Simulation summary

## CuSc$_8$Te$_3$ (space group #6)
r2SCAN meta-GGA results
cell volume per atom: 23 Å3/atom

## ThKRbCl$_6$ (space group #163)
r2SCAN+rVV10 results
number of electrons in occupied 4p states per Rb atom: 6.0
DOS-weighted average of E − E$_{VBM}$ over occupied Rb 4p states: -8.07 eV
number of electrons in occupied 3p states per K atom: 6.0
DOS-weighted average of E − E$_{VBM}$ over occupied K 3p states: -10.80 eV
number of electrons in occupied 6d states per Th atom: 2.0
number of electrons in occupied 5f states per Th atom: 0.6

## ordered Rb$_{0.5}$K$_{0.5}$TlPb (space group #99)
r2SCAN meta-GGA results
cell volume per atom: 38 Å3/atom

## Hf$_4$CaN$_5$ (space group #166)
r2SCAN meta-GGA results
intensity reflection coefficient at 450 nm: 23 %
intensity reflection coefficient at 550 nm: 87 %
intensity reflection coefficient at 633 nm: 91 %
intensity reflection coefficient at 650 nm: 91 %

## NpHCl$_2$ (space group #194)
r2SCAN+rVV10 shifted to the HSE06 gap results
ordinary-ray index of refraction at a wavelength of 589 nm: 2.07
refractive index for 589 nm light polarised parallel to the c-axis: 1.92

## Ca3La3Ni4 (space group Amm2)
r2SCAN meta-GGA results
optical absorption per unit volume of a small spherical particle in water between 400 and 700 nm: 19 μm²/μm³
optical absorption per unit volume of a small spherical particle in water between 700 and 1350 nm: 5.3 μm²/μm³

## La2Rh5P2 (space group P4/mmm)
r2SCAN meta-GGA results
lightness in the CIE L*a*b* color space: 78
color coordinate a*: -1
color parameter b*: 5
chroma in the CIE L*a*b* colour space: 5

## Al$_3$Mn (space group #59)
r2SCAN meta-GGA results
closest Al–Al contact distance: 2.62 angstrom
first-neighbor distance r(Mn–Al): 2.63 angstrom

## Ho3CuGeS7 (space group P63)
r2SCAN meta-GGA results
basal-plane hole effective mass: 0.90 m₀
hole effective mass along the c axis: 3.1 m₀

## PuKCl5 (space group C2/c, #15)
r2SCAN+rVV10 results
electron DOS mass m$_{de}$: 12 m₀
effective conduction band density of states (300 K): 1.1e+21 cm^-3
spacing of the two lowest conduction bands in the spin channel of the CBM: 0.00 eV
absolute energy difference between the majority- and minority-spin conduction band edges: 1.03 eV
m$_h$: 4.6 m₀
density of states effective mass of holes: 2.5 m₀

## Cr$_2$Ca$_3$Si$_4$O$_{14}$ (space group #15)
r2SCAN+U results
shear modulus G: 52.1 GPa
tensile modulus: 135 GPa
Poisson's ratio (μ): 0.30
crystal density: 3.50 g/cm^3
modulus of hydrostatic compression: 109 GPa
A$_U$: 1.4

## indium(III) formate (space group #173)
r2SCAN+rVV10 shifted to the HSE06 gap results
ordinary-ray index of refraction at a wavelength of 589 nm: 1.61
refractive index for 589 nm light polarised parallel to the c-axis: 1.57